First-principles data

r2SCAN+rVV10 predicts that C18H18Eu2N2O22 (P-1) has a distance between the nearest hydrogen and oxygen atoms of 0.97 Å, a distance between the nearest nitrogen and hydrogen atoms of 1.06 Å, a distance between the nearest hydrogen and carbon atoms of 1.08 Å, a distance between the nearest carbon and oxygen atoms of 1.24 Å, a C–C nearest-neighbor distance of 1.39 Å and a distance between the nearest europium and oxygen atoms of 2.34 Å.
r2SCAN+rVV10 gives BiIrI6 (C2) a distance between the nearest iridium and iodine atoms of 2.69 Å and a distance between the nearest bismuth and iodine atoms of 3.05 Å.
r2SCAN+U predicts that MnFeF4 (Pnc2) has a distance between the nearest iron and fluorine atoms of 2.06 Å and a distance between the nearest manganese and fluorine atoms of 2.07 Å.
r2SCAN+rVV10 gives CsLaMgSe3 (Cmcm) a distance between the nearest magnesium and selenium atoms of 2.54 Å, a distance between the nearest lanthanum and selenium atoms of 3.01 Å and a distance between the nearest cesium and selenium atoms of 3.66 Å.
r²SCAN predicts that CaZn12 (I4/mmm) has a Zn–Zn nearest-neighbor distance of 2.55 Å and a distance between the nearest calcium and zinc atoms of 3.14 Å.
r²SCAN predicts that Mg6RhGa2 (P-62m) has a distance between the nearest magnesium and rhodium atoms of 2.64 Å and a distance between the nearest magnesium and gallium atoms of 2.89 Å.
r²SCAN gives K2CuH2F8 (P2_1/c) a distance between the nearest hydrogen and fluorine atoms of 0.98 Å, a distance between the nearest copper and fluorine atoms of 1.76 Å and a distance between the nearest potassium and fluorine atoms of 2.72 Å.
r2SCAN+U gives MnCrNbO6 (P42nm) a distance between the nearest manganese and oxygen atoms of 1.89 Å, a distance between the nearest chromium and oxygen atoms of 1.95 Å and a distance between the nearest niobium and oxygen atoms of 1.95 Å.
r²SCAN gives V2W2Mo3 (C2/m) a distance between the nearest tungsten and molybdenum atoms of 2.66 Å, a Mo–Mo nearest-neighbor distance of 2.68 Å and a distance between the nearest vanadium and molybdenum atoms of 2.68 Å.
r2SCAN+rVV10 gives Tl4Br3F2 (C2/m) a distance between the nearest thallium and fluorine atoms of 2.39 Å and a distance between the nearest thallium and bromine atoms of 3.08 Å.
r²SCAN gives Li6MgPb2 (P-3m1) a Li–Li nearest-neighbor distance of 2.74 Å, a distance between the nearest lithium and magnesium atoms of 2.79 Å and a distance between the nearest lithium and lead atoms of 2.86 Å.
r2SCAN+U+rVV10 gives CsDyMnCl6 (P312) a distance between the nearest manganese and chlorine atoms of 2.55 Å, a distance between the nearest dysprosium and chlorine atoms of 2.63 Å and a distance between the nearest cesium and chlorine atoms of 3.43 Å.
r2SCAN+rVV10 gives LaSnSe (P4/nmm) a Sn–Sn nearest-neighbor distance of 2.97 Å and a distance between the nearest lanthanum and selenium atoms of 3.05 Å.
r²SCAN gives Cu3Sn4 (R-3m) a Cu–Cu nearest-neighbor distance of 2.50 Å and a distance between the nearest copper and tin atoms of 2.67 Å.
r²SCAN predicts that BaPa4O10 (R-3m) has a distance between the nearest protactinium and oxygen atoms of 2.03 Å and a distance between the nearest barium and oxygen atoms of 2.64 Å.
r²SCAN predicts that FeCo3 (P21/m) has a Co–Co nearest-neighbor distance of 2.42 Å and a distance between the nearest iron and cobalt atoms of 2.42 Å.